DFT results

At the r²SCAN level, the trigonal ordered Hg0.5Zn0.5Se0.5Te0.5 (11-20) surface (space group #156) (10.7 Å film) shows a surface energy of 0.12 J/m2.

According to r²SCAN, the tetragonal intermetallic Nb5Al3 (101) surface (space group #140) (4.5 Å film) has a calculated band gap of 0.00 eV.

According to PBEsol, rhombohedral rubidium potassium titanium chloride (RbK2TiCl6) (space group #148) has a net magnetic moment of 0.10 μB/atom.

According to PBEsol, the (100) surface of Ag3Cu (space group P4/nmm) (8.5 Å film) has a work function of 4.39 eV.

According to r2SCAN+D3(BJ), tetragonal intermetallic Y4Ag3Zn (space group #123) (remark: doubtful: it includes the strain energy of another functional's geometry) has a formation energy of -0.35 eV/atom.

According to PBEsol, Sr_i⁰ in tetragonal SrNi4SbAs2 (space group #123) (32-atom cell) has a density of states within about 0.4 eV of the Fermi level of 0.848 states/eV per atom.

At the LDA level, Sb_Sn (site 4 of 5) in trigonal ordered SnS0.8Se1.2 (space group #156) (1 in 15) (remark: doubtful: it includes the strain energy of another functional's geometry) shows a substitution energy of 0.81 eV.

At the PET-MAD-S 1.6 (machine-learned potential) level, the (010) surface plane of orthorhombic barium calcium fluoride (Ba2CaF6) (space group #71) (5.9 Å film) shows a surface energy of 0.69 J/m2.

At the HSE06 level, Ta substituting for Te in Ag2TeSe4 (space group Pbam) (1 in 4) shows a density of states within about 0.4 eV of the Fermi level of 0.405 states/eV per atom.

At the PBEsol level, V_Zn⁰ (site 1 of 3) in orthorhombic ordered Mg0.4Zn0.6S0.8Se0.2 (space group #44) (30-atom cell) (remark: doubtful) shows a net spin moment of the cell of 0.294 μB and a largest spin moment on one atom of 0.044 μB.

At the HSE06 level, a free-standing 2D crystal of vanadium palladium telluride (VPdTe4) shows a density of states within about 0.4 eV of the Fermi level of 0.279 states/eV per atom, a spin polarisation near the Fermi level of -6.11 % and a largest spin moment on one atom of 1.529 μB.

At the HSE06 level, P_i⁰ in orthorhombic indium aluminum phosphide (In2AlP3) (space group #21) (24-atom cell, from the pure elements) (remark: doubtful: it includes the strain energy of another functional's geometry) shows a formation energy of 3.57 eV.

According to PBEsol, the tetragonal intermetallic MnGaAl2 (100) surface (space group #139) (7.5 Å film) has a net magnetic moment of 0.43 μB/atom.

At the r²SCAN level, the (11-20) surface plane of trigonal calcium iridium oxide (CaIr2O6) (space group #162) (7.9 Å film) shows a net magnetic moment of 0.30 μB/atom.

According to PBEsol, a (110) slab of strontium manganese zirconium nitride (SrMnZrN3) (about 9 Å thick (on the ordered crystal's own axes), with Ca for the outermost Sr) has a largest spin moment on one atom of 1.397 μB.

According to r²SCAN, monoclinic intermetallic Li6La2Ag7Au (space group #6) has a density of states within about 0.4 eV of the Fermi level of 0.407 states/eV per atom.

At the PBEsol level, cubic gold copper silicide (AuCuSi) (space group #216) shows a volume of 15.6 Å³/atom.

According to SCAN, tetragonal tantalum silicide (Ta2Si) (space group #140) has a density of states within about 0.4 eV of the Fermi level of 0.550 states/eV per atom.

According to r²SCAN, monoclinic gold copper fluoride (AuCuF6) (space group #14) has a shear modulus (Hill average) of 20.35 GPa, a Young's modulus (Hill average) of 47.72 GPa, a Poisson's ratio (Hill average) of 0.172, a longitudinal speed of sound in a polycrystal of 3.062 km/s, a transverse speed of sound in a polycrystal of 1.927 km/s and an elastic Debye temperature of 260.9 K.

According to mBEEF, the hexagonal YTlSeTe (11-20) surface (space group #187) (6.3 Å film) has a calculated smallest direct gap of 1.705 eV.

At the r²SCAN level, the orthorhombic Hf3Rh2CuGaAl2 (010) surface (space group #38) (18.5 Å film) (remark: doubtful) shows a density of states within about 0.2 eV of the Fermi level of 0.418 states/eV per atom.

At the optPBE-vdW level, the tetragonal ordered In0.6Ga0.4Sb (100) surface (space group #119) (9.0 Å film) (remark: doubtful: it includes the strain energy of another functional's geometry) shows a surface energy of 0.47 J/m2.

At the HSE06@PBE level, the (001) surface plane of orthorhombic magnesium indium bromide (MgInBr3) (space group #62) (22.7 Å film) shows an electron affinity of 3.51 eV.

At the HSE06 level, MnCu2Al Heusler alloy (space group #225) (remark: doubtful: it includes the strain energy of another functional's geometry) shows a formation energy of -0.18 eV/atom.

At the PBEsol level, the tetragonal intermetallic Ru4RhPt3 (110) surface (space group #99) (5.7 Å film) shows a surface energy of 2.93 J/m2.

At the WC level, the (100) surface plane of orthorhombic lead tin telluride (PbSn2Te3) (space group #71) (9.0 Å film) (remark: doubtful: it includes the strain energy of another functional's geometry) shows a surface energy of 0.35 J/m2.

At the r²SCAN level, trigonal ordered CaCu2Si0.5Ge0.5 (space group #164) shows a calculated band gap of 0.00 eV.

According to r²SCAN, MgScZr2 (space group Pmm2) has a density of states within about 0.2 eV of the Fermi level of 0.899 states/eV per atom and a mean Fermi velocity of 2.474 10⁵ m/s.

At the rMS-RPBEl level, TiTa2WN4 (space group P3m1) (remark: doubtful: it includes the strain energy of another functional's geometry) shows a formation energy of -0.86 eV/atom.

According to HSE06, a (110) slab of Cs2Ga2As2O (about 8 Å thick (on the ordered crystal's own axes), with Rb for the outermost Cs) has a calculated band gap of 1.90 eV.

At the r²SCAN level, Ir_Mg in orthorhombic magnesium copper oxide (MgCu2O3) (space group #59) (1 in 8) shows a spin polarisation near the Fermi level of -7.47 %.

At the PBEsol level, a neutral Y vacancy in Y3AgAl3Ge2 (space group P31m) (27-atom cell) shows a density of states within about 0.4 eV of the Fermi level of 0.424 states/eV per atom.